Computed values

the gas-phase reaction CoCp(CO) + C6H5OH → CoH(OC6H5)Cp(CO) (second reactant: a molecular model of a phenolic hydroxyl; surface modeled: an oxidised carbon mask, or a resist) was studied in ωB97X-D3(BJ), where its product H-O distance for the bond that was broken equals 2.39 Å, its residual H···O Mayer bond order in the product after cleavage of that bond equals 0.00, its r_Co–H (new bond, product geometry) equals 1.44 Å, its Mayer bond order of the new Co-H bond in the product equals 0.82, its r_Co–O (new bond, product geometry) equals 1.87 Å and its Mayer bond order of the new Co-O bond in the product equals 0.75.
the product complex of the gas-phase reaction Hf(CH3O)(MeCp)2(CH3) + HOSiH2OSiH2OH → Hf(OSiH2OSiH2OH)(MeCp)2(CH3) + CH3OH (singlet; second reactant: a molecular model of a pair of neighbouring silanols; surface modeled: silica) was studied in ωB97X-D3(BJ), where its r_H–O (bond formed during the reaction) equals 0.98 Å and its H–O Mayer BO (bond made in the reaction) equals 0.85.
Within ωB97X-D3(BJ), the gas-phase addition MoO2Br2 + H2O → MoO(OH)2Br2 is found to have a product H-O distance for the bond that was broken of 4.10 Å, a residual H···O Mayer bond order in the product after cleavage of that bond of 0.00, a r_Mo–O (new bond, product geometry) of 1.85 Å, a Mayer bond order of the new Mo-O bond in the product of 1.11, a r_H–O (new bond, product geometry) of 0.97 Å and a Mayer bond order of the new H-O bond in the product of 0.93.
Within ωB97X-D3(BJ), the transition state of the gas-phase reaction Hf(CH3O)3Cp + C6H5OH → Hf(OC6H5)(CH3O)2Cp + CH3OH (singlet path; second reactant: a molecular model of a phenolic hydroxyl; surface modeled: an oxidised carbon mask, or a resist) is found to have a forming H–O bond length of 1.20 Å and a Mayer bond order between the bond-forming H and O atoms of 0.48.
Within ωB97X-D3(BJ), the reactant complex of the gas-phase reaction Ru(tmm)(CO)2 + Si(OH)(CH3)(OSiH3)2 → RuH(OSi(CH3)(OSiH3)2)(tmm)(CO)2 (singlet; second reactant: a molecular model of a silanol beside a methyl; surface modeled: a low-k organosilicate; tmm: trimethylenemethane) is found to have a H–O separation for the bond that undergoes scission in the reaction of 0.96 Å, a Mayer bond index of the H-O bond that the reaction cleaves of 0.91, a r_Ru–H (bond formed during the reaction) of 3.34 Å, a Ru–H Mayer BO (bond made in the reaction) of 0.00, a r_Ru–O (bond formed during the reaction) of 4.08 Å and a Ru–O Mayer BO (bond made in the reaction) of 0.00.
the reactant complex of the gas-phase reaction Al(CH3CH(CH3)O)(CH3)2 + SiH3NHSiH3 → Al(N(SiH3)2)(CH3)2 + CH3CH(CH3)OH (singlet; second reactant: a molecular model of an imide bridge; surface modeled: silicon nitride) was studied in ωB97X-D3(BJ), where its r_H–O (bond formed during the reaction) equals 2.57 Å and its H–O Mayer BO (bond made in the reaction) equals 0.00.
Within ωB97X-D3(BJ), the gas-phase reaction MoOF4 + C6H5OH → Mo(OC6H5)(OH)F4 (second reactant: a molecular model of a phenolic hydroxyl; surface modeled: an oxidised carbon mask, or a resist) is found to have a product H-O distance for the bond that was broken of 3.46 Å, a residual H···O Mayer bond order in the product after cleavage of that bond of 0.00, a r_Mo–O (new bond, product geometry) of 1.80 Å, a Mayer bond order of the new Mo-O bond in the product of 1.08, a r_H–O (new bond, product geometry) of 0.97 Å and a Mayer bond order of the new H-O bond in the product of 0.93.
Within ωB97X-D3(BJ), the gas-phase reaction Al(CH3CH(CH3)O)(CH3)2 + Si(NH2)4 → Al(NHSi(NH2)3)(CH3)2 + CH3CH(CH3)OH (second reactant: a molecular model of an amino group; surface modeled: silicon nitride) is found to have a H-O bond length in the second product (bond formed by the reaction) of 0.96 Å and a second-product Mayer bond order for the newly created H–O bond of 0.98.
the pre-reactive complex of RuOF₄ and H₂O in their gas-phase addition to form Ru(OH)₂F₄ (singlet spin state) was studied in ωB97X-V, where its H–O separation for the bond that undergoes scission in the reaction equals 0.97 Å, its Mayer bond index of the H-O bond that the reaction cleaves equals 0.96, its r_Ru–O (bond formed during the reaction) equals 2.34 Å, its Ru–O Mayer BO (bond made in the reaction) equals 0.36, its r_H–O (bond formed during the reaction) equals 4.32 Å and its H–O Mayer BO (bond made in the reaction) equals 0.00.
Within ωB97X-D3(BJ), the reactant complex of the gas-phase reaction Hf(CH3O)(MeCp)2(CH3) + HOSiH2OSiH2OH → Hf(OSiH2OSiH2OH)(MeCp)2(CH3) + CH3OH (singlet; second reactant: a molecular model of a pair of neighbouring silanols; surface modeled: silica) is found to have a r_H–O (bond formed during the reaction) of 1.79 Å and a H–O Mayer BO (bond made in the reaction) of 0.07.
Within ωB97X-D3(BJ), the gas-phase reaction MoOCl4 + Si(OOH)(OSiH3)3 → Mo(OOSi(OSiH3)3)(OH)Cl4 (second reactant: a molecular model of a hydroperoxide; surface modeled: silica) is found to have a product H-O distance for the bond that was broken of 2.21 Å, a residual H···O Mayer bond order in the product after cleavage of that bond of 0.00, a r_Mo–O (new bond, product geometry) of 1.95 Å, a Mayer bond order of the new Mo-O bond in the product of 0.83, a r_H–O (new bond, product geometry) of 0.99 Å and a Mayer bond order of the new H-O bond in the product of 0.87.
Within ωB97X-D3(BJ), the gas-phase reaction H2O + Si(OCH3)(OSiH3)3 → CH3OH + Si(OH)(OSiH3)3 (second reactant: a molecular model of a methoxy group; surface modeled: silica) is found to have a length of the newly formed H–O bond in the first product of 0.96 Å, a Mayer bond index for the H-O bond formed in the first product of 0.98, a Si-O bond length in the second product (bond formed by the reaction) of 1.63 Å, a second-product Mayer bond order for the newly created Si–O bond of 1.34 and a Hirshfeld (stockholder) charge on the reaction-centre Si of the second product of 0.61 e.
Within ωB97X-V, TS(MoOCl₄ + CH₃OH → Mo(CH₃O)(OH)Cl₄, gas-phase addition) (singlet pathway) is found to have a length of the H-O bond being cleaved of 1.32 Å, a H–O Mayer BO (bond being broken) of 0.31, a forming Mo–O bond length of 2.05 Å, a Mayer bond order between the bond-forming Mo and O atoms of 0.72, a forming H–O bond length of 1.13 Å and a Mayer bond order between the bond-forming H and O atoms of 0.58.
Within ωB97X-D3(BJ), the transition state of the gas-phase silylation Ir(acac)(cod) + SiH4 → Ir(SiH3)(cod) + Hacac (singlet path, step 2 of 2; Hacac: acetylacetone (enol), acac: acetylacetonate, cod: 1,5-cyclooctadiene) is found to have a r_H–O (bond formed during the reaction) of 1.51 Å and a H–O Mayer BO (bond made in the reaction) of 0.11.
Within ωB97X-D3(BJ), the transition state of the gas-phase reaction CH3C(O)OH + Si(NH2)4 → NH3 + Si(NH2)3(OC(O)(CH3)) (singlet path; second reactant: a molecular model of an amino group; surface modeled: silicon nitride) is found to have a length of the H-O bond being cleaved of 1.40 Å, a H–O Mayer BO (bond being broken) of 0.37, a length of the Si-N bond being cleaved of 1.85 Å, a Si–N Mayer BO (bond being broken) of 0.82, a forming H–N bond length of 1.14 Å and a Mayer bond order between the bond-forming H and N atoms of 0.71.
the gas-phase reaction CH3C(O)OH + Si(OCH3)(OSiH3)3 → CH3OH + Si(OSiH3)3(OC(O)(CH3)) (second reactant: a molecular model of a methoxy group; surface modeled: silica) was studied in ωB97X-D3(BJ), where its length of the reacting H–O bond in the first reactant equals 0.97 Å, its MBO of the reacting H–O bond in reactant 1 equals 0.95, its bond distance d(Si–O) (reactant 2, reacting bond) equals 1.62 Å, its Mayer bond order (MBO) of the reactive Si–O bond in the second reactant equals 1.24 and its Si Hirshfeld charge (reaction site, second reactant) equals 0.6 e.